{"compound": "amorphous Ta2O5", "system": "reaction Ta-O + HCl → Ta-Cl + H-O of one molecule with one Ta-O bond, at one 2.01 Å bond picked for a low transition state, with the attacked Ta bonded to 5 O, and the leaving O to 3 Ta at angles of 100° and 141° to the bond, before the molecule comes", "method": "r2SCAN+rVV10", "remark": "a learned potential made the glass", "Bader charge on Ta at the site of attack [e]": 2.91, "Bader charge q(O) of the leaving atom [e]": -1.26}